Computed values

| formula | space group | case | theory | remark | electron effective mass [m_e] | measured |
|---|---|---|---|---|---|---|
| w-BN | P63mc | +3% uniaxial strain along [0001] | PBEsol | - | 0.41 | - |
| hexagonal SiO$_2$ | P6$_2$22 | ε$_{biax}$ = +3% in the (10$\bar{1}$0) plane, all other strains zero | PBEsol | - | 0.51 | SiO2 (amorphous): electron mass = 0.5 m_e (film, tunnelling effective mass, thermally grown thin oxide, Fowler-Nordheim tunnelling) |
| triclinic InScSiGeO$_7$ | P1 | - | PBEsol | - | 0.43 | - |
| monoclinic W$_4$SeS$_7$ | Cm | ε$_{biax}$ = -2.4% in the (100) plane | PBE | doubtful | 0.43 | - |